DFT results

Experimentally, bulk ZnSiP2 (chalcopyrite, I-42d) has a smallest direct gap of 2.98 eV (A transition, pseudodirect material). Calculations on the (110) surface of chalcopyrite ZnSiP2 (I-42d) (9.6 Å film) with HSE06@PBE yield a calculated Eg (direct) of 1.799 eV.

With PET-OMat-S (machine-learned potential), we obtain for the (112̄0) surface of trigonal FePtNi (P3m1) (4.0 Å thick) a surface energy of 2.1 J/m2.

With PBEsol+D3, we obtain for a neutral vacancy on the Ba sublattice in cubic BaF₂ (barium-rich, 24 atoms/cell) (remark: doubtful: it includes the strain energy of another functional's geometry) a formation energy of 14.1 eV.

With SevenNet-l3i5 (machine-learned potential), we obtain for trigonal Hf₂NbZr₃C₃N₃ (P31m) a ΔHf of -1.2 eV per atom.

With DFT-LDA, we obtain for an In substitutional on Bi (site 6 of 8) in trigonal ordered Bi₂Te₀.₂₅Se₀.₇₅ (P3m1) (substitution level 1/32) a mean density of states in a window of roughly ±0.4 eV centred on EF of 0.453 states/eV per atom.

Calculations on the (111) surface of cubic Ti₃Ag (Pm3̄m) (11.7 Å thick) with DFT (PBEsol) yield a work function of 4.3 eV.

Calculations on monoclinic BiSbSeTe₂ (C2/m) with r²SCAN+D3(BJ) yield a cell parameter a of 20.55 Å, a lattice constant b of 4.247 Å, a unit-cell edge length c of 7.372 Å, a density of 6.913 g/cm3, an average nearest-neighbor distance ⟨dNN⟩ of 2.996 Å and a ∠(a, c) of the conventional cell of 96.80 deg.

Calculations on Ge2BiSbTe4Se (Cm) with DFT (PBEsol) yield a density of 6.581 g/cm3, an average nearest-neighbor distance ⟨dNN⟩ of 2.800 Å, a cell parameter a of 13.43 Å, a lattice constant b of 5.940 Å, a unit-cell edge length c of 9.508 Å and a ∠(a, c) of the conventional cell of 134.9 deg.

With DFT (r2SCAN), we obtain for a neutral vacancy on the C sublattice in trigonal Nb₂WCN₂ (P3m1) (24 atoms per supercell) an average outward movement of the atoms coordinating the defect site of 0.009 Å and a maximum host-atom displacement Δr_max of 0.022 Å.

With SevenNet-l3i5 (machine-learned potential), we obtain for double perovskite Ba₂LiReO₆ a ΔHf of -2.3 eV per atom.

With DFT (PBE), we obtain for the (112̄0) surface of trigonal MgSiN₂ (P3m1) (9.3 Å thick) an E_vac − E_VBM of 4.7 eV.

In the lab, SnO2 (P42/mnm) shows an ionisation energy of 7.9 eV. Calculations on the (100) surface of tetragonal rutile SnO₂ (11.9 Å thick) with rSCAN yield an E_vac − E_VBM of 8.5 eV.

With HSE06@PBE, we obtain for the (100) surface of tetragonal CsLiTeO₄ (I4̄) (15.1 Å thick) a calculated Eg (direct) of 4.406 eV.

With DFT (PBEsol), we obtain for a free-standing 2D crystal of BiSb₃Se₃STe₂ (remark: doubtful: it includes the strain energy of another functional's geometry) a mixing energy relative to isostructural BiSb₃Se₄Te₂ and BiSb₃S₄Te₂ sheets of 0.895 meV per atom.

With PET-OMAD-S (machine-learned potential), we obtain for Sn2Si6C7Ge (P3m1) an elastic constant C11 of 236.8 GPa, an elastic constant C12 of 123.7 GPa, an elastic constant C13 of 112.8 GPa, an elastic constant C33 of 259.2 GPa and an elastic constant C44 of -34.23 GPa.

Calculations on the (11-20) surface of Co3Ge2 (P-6m2) (7.7 Å film) with DFT (PBEsol) yield a magnetic moment per atom of 0.5 μ_B/atom.

Calculations on Sc4InN5 (Immm) with rev-vdW-DF2 yield a hole effective mass mh* harmonically averaged over directions of 0.461 m₀.

Calculations on Sb2SSeTe (P21/m) with DFT (PBE) yield a cell volume per atom of 31 Å³ per atom.

With DFT (PBEsol), we obtain for the (112̄0) surface of trigonal NbVN₂ (P3m1) (4.6 Å thick) a work function of 3.7 eV.

With DFT-LDA, we obtain for a sheet of SnSSe (P-3m1) (2 layers) an electron affinity χ of 5.3 eV.

Calculations on cubic Fe₄Co₃NiAl₈ (Pm3̄m) with DFT (PBE) yield a ΔHf of -0.5 eV per atom.

Calculations on the (0001) surface of corundum-type In₂O₃ (4.8 Å thick) with DFT (PBE) (remark: doubtful: it includes the strain energy of another functional's geometry) yield a surface energy of 1.1 J/m2.

Experimentally, ZrN (Fm-3m) has a work function of 3.9 eV. Calculations on the (101̄0) surface of hexagonal ZrN (P6₃/mmc) (5.5 Å thick) with DFT (PBEsol) yield a work function of 3.5 eV.

With BLYP, we obtain for the (110) surface of alpha-Fe (4.0 Å thick) a magnetic moment per atom of 2.7 μ_B/atom.